Compound  Space group  Case  Functional  Remark  E_vac − E_CBM [eV]
Nd2HgO4(311) slab  #12  outermost layer 0.5 O (out of NdO), subsurface half a plane of Hg, O, NdO0.5 (out of NdO) and NdO, from the bulk band edges  r²SCAN  4f levels left out  3.00
CaBi2O4  C2/c  (110) surface, ending in Bi over CaO3, from the bulk band edges  r²SCAN  -  1.91
BaSm2S4  Pnma  (001) surface, ending in S over S and Ba, from the bulk band edges  r²SCAN+rVV10  4f levels left out  4.02
RbNiBr3  P63/mmc  (21-30) surface, ending in half a plane of Br over Br (out of RbBr), Rb (out of RbBr), half a plane of Br, 2 Ni, 2 Br, RbBr, RbBr, 2 Br and 2 Ni, from the bulk band edges  r²SCAN+U+rVV10  -  3.95
Sr2GaWO6(100) slab  #14  outermost layer half a plane of Ga, subsurface O, from the bulk band edges  HSE  -  2.28
rock-salt MnTe  Fm-3m  (100) surface, ending in MnTe over MnTe, from the bulk band edges  r²SCAN+rVV10  -  3.77
CsNiCl3  P63/mmc  (10-10) surface, ending in Cs over Cl, from the bulk band edges  HSE  -  2.17
Ba2Sr3Sb4  P21/c  (010) surface, ending in Ba over Sr, from the bulk band edges  HSE  -  1.96
BaMn3(PO4)3(011) slab  #74  outermost layer half a plane of MnO4, subsurface 2 Mn, from the bulk band edges  HSE  -  5.17
K2ReOCl5  Pnma  (100) surface, ending in half a plane of O2Cl2 over Re, 2 Cl, 2 K, Cl, 2 Cl, Cl, 2 K, 2 Cl, Re and O2Cl2, from the bulk band edges  HSE  -  4.17
Cu3PSe3S(110) slab  #8  outermost layer half a plane of Cu, subsurface Se, Cu and S, from the bulk band edges  r²SCAN  -  4.18
Ag2F5(10-2) slab  #2  outermost layer F, subsurface F and F, from the bulk band edges  HSE  -  7.53
PtP2O6F2(0001) slab  #147  outermost layer F, subsurface P, from the bulk band edges  HSE  -  4.61
trirutile-type magnesium bismuthate(100) slab  -  outermost layer 3 O, subsurface Bi2Mg, from the bulk band edges  HSE  -  7.99
Ba8Ni6N7(010) slab  #15  outermost layer 2 Ba, subsurface 2 N, from the bulk band edges  HSE  -  1.90
MgCd4S5(11-20) slab  #160  outermost layer MgCd4S5, subsurface MgCd4S5, from the bulk band edges  r²SCAN+rVV10  -  4.43
Cu3POSe3(010) slab  #8  outermost layer CuPOSe, subsurface Cu, from the bulk band edges  HSE  -  4.40
RhSi3P3(100) slab  #4  outermost layer Si2P, subsurface P, from the bulk band edges  HSE  -  4.07
orthorhombic trizirconium tetranitride(100) slab  -  outermost layer ZrN, subsurface N, from the bulk band edges  r²SCAN  -  3.40
Ag2FeSnSe4(110) slab  #31  outermost layer FeSe, subsurface Se, from the bulk band edges  r²SCAN+rVV10  -  4.91
GaAl3O6(0001) slab  #148  outermost layer Al, subsurface 3 O, Al and Al, from the bulk band edges  HSE  -  0.97
InAsSe(001) slab  #62  outermost layer Se, subsurface In, from the bulk band edges  r²SCAN+rVV10  -  4.36
MgVN2  P2/c  (10-1) surface, ending in MgVN2 over MgVN2, from the bulk band edges  HSE  -  2.70
Ag2ZnGeTe4(110) slab  #82  outermost layer AgGeTe2, subsurface Te, from the bulk band edges  HSE  -  4.05
KTlO2(10-11) slab  #166  outermost layer half a plane of K, subsurface O, from the bulk band edges  HSE  -  2.62
MgZn2Se3(010) slab  #9  outermost layer MgZnSe2, subsurface Zn2Se2, from the bulk band edges  r²SCAN  -  3.76
CsBi2Br7  P-1  (010) surface, ending in Br over Br and Cs, from the bulk band edges  r²SCAN+rVV10  -  3.68
quadruple perovskite CaCu3Mn4O12(100) slab  -  outermost layer 2 O, subsurface 2 O and 4 Mn, from the bulk band edges  r²SCAN  -  6.00
Zr2Pd2GaBi  I-42d  (101) surface, ending in ZrBi over Pd and ZrGa, from the bulk band edges  r²SCAN  -  3.62
CdZnSeS  P3m1  (10-12) surface, ending in half a plane of Cd over Se, from the bulk band edges  r²SCAN  -  4.23
AuInO2(11-20) slab  #166  outermost layer AuInO2, subsurface AuInO2, from the bulk band edges  r²SCAN  -  4.42
Ba2Bi2O2Se3  C2/m  (010) surface, ending in Se (out of Ba2Bi2O2Se3) over Ba2Bi2O2Se2 (out of Ba2Bi2O2Se3) and Ba2Bi2O2Se3, from the bulk band edges  HSE  -  3.42